First-principles data

monoclinic Sn$_{3}$Si$_{5}$C$_{4}$ in No. 6 / r2SCAN meta-GGA / calculated band-gap energy 0.00 eV
trigonal MgZn$_{3}$O$_{4}$ in No. 156, Al$_{\mathrm{Zn}}$ center (site 1 of 3), 1 in 12 / DFT (PBE) / unit-cell parameter a 3.287 Å / c-axis lattice parameter 10.54 Å / mean distance between the dopant and its 4 nearest neighbours 1.823 Å / change in average atomic volume -0.176 %
GeTe, film, in (11$\bar{2}$0) orientation,, about 13 Å thick, with Cd for the outermost Ge / DFT (PBE) / conduction band minimum below the vacuum level 4.21 eV
TiBrCl3 in P1 / HSE06 hybrid DFT (remark: doubtful: it includes the strain energy of another functional's geometry) / ΔH$_{mix}$ relative to TiCl$_{4}$ (C2/c) and TiBr$_{4}$ (C2/c) 1.273 meV per atom
ZrCuSi2 in P4/nmm, (100) surface, 3.7 Å film / DFT (PBEsol) / density of states within about 0.2 eV of the Fermi energy 0.682 states/eV per atom
trigonal Cd$_{2}$ZnTe$_{3}$ in No. 156, (11$\bar{2}$0) face, 9.0 Å film / PW91 / conduction band minimum below the vacuum level 3.62 eV
trigonal Mg$_{6}$S$_{3}$Te$_{2}$Se in No. 157 / HSE06@PBE / calculated smallest direct gap 2.734 eV
rutile-type RhO$_{2}$, (100) face, 6.7 Å film / DFT (PBEsol) / density of states within about 0.2 eV of the Fermi energy 0.928 states/eV per atom